| compound | system | method | shortest Ta-Cu contact [Å] | Ta solute Bader net charge [e] | segregation-induced normal expansion of the grain boundary, relative to the undecorated boundary [Å] |
|---|---|---|---|---|---|
| tantalum impurity at the Σ5 (210)[001] symmetric tilt boundary in fcc copper | sitting substitutionally on Cu positions, solute excess counted as 1.17 solute atoms per nm² | r²SCAN | 2.65 | 1.24 | 0.09 |